DFT results

When the F-43m phase of BP with S-for-P substitution at 6.25% of the P positions (doping level 2.7×10²¹ cm⁻³) (periodic charge-neutral doping, pristine r2SCAN lattice constants, SOC not included) is calculated with TASK on r²SCAN geometries (remark: not checked against measurements), the Fermi level above the conduction band edge (undoped host with as many electrons in rigid bands) is 0.496 eV and the density of states at the Fermi level (undoped host with as many electrons in rigid bands) is 8.7e+21 per eV per cm³.
When 4H-SiC:Sb (P63mc, 0.781% of C sites, [Sb] = 3.8×10²⁰ cm⁻³) (ordered neutral h-site dopants, 4 Si neighbors, undoped-host lattice (r2SCAN), site sym. 3m, w/o SOC) is calculated with TASK on r²SCAN geometries (remark: not checked against measurements; another form is close in energy, and other methods may prefer it), the Fermi level above the conduction band edge (undoped host with as many electrons in jellium) is 0.246 eV.